First-principles data

With HSE06, we obtain for a C atom occupying an Al lattice site in α-Al$_2$O$_3$ in R-3c (charge +2, spin 1/2, about C1 symmetry, nucleus: Al with 6 O at 1.85 to 1.97 Å, 3.36 Å from the atom with the most spin) (remark: the isotropic part lacks core polarization) a ²⁷Al principal hyperfine constant A$_{ii}$ (smallest in magnitude) of -4.44 MHz, an aluminum-27 A-tensor principal value ranked second by magnitude of -5.59 MHz and a ²⁷Al principal hyperfine constant A$_{ii}$ (largest in magnitude) of -6.10 MHz.